{"compound": "AlN(0001) surface with three F atoms per four surface Al atoms", "system": "surface F atom (bonded to Al; 0.1 Å below the adsorbate-free surface's top heavy atom; one of 4 alike) beside intact adsorbed acetic acid, coverage 1.00 per nm²", "method": "r²SCAN+rVV10", "remark": "the slab has an unscreened polarization field; a bond of the surface opens", "bond length F-Al [Å]": 1.66}
{"compound": "clean Al(111) surface", "system": "F atom (bonded to Al of the surface) of the adsorbed product of the step WF6 → WF5* + F*, coverage 0.91 per nm²", "method": "r²SCAN+rVV10", "remark": "the product may have lower forms", "bond length F-Al (to the surface) [Å]": 1.68, "height above the adsorbate-free surface's top heavy atom [Å]": 1.9}